Ge2SiC (space group Pm, monoclinic), neutral germanium-site vacancy (site 2 of 6), 24-atom cell, from the pure elements | GGA-PBEsol | ΔE_f 0.42 eV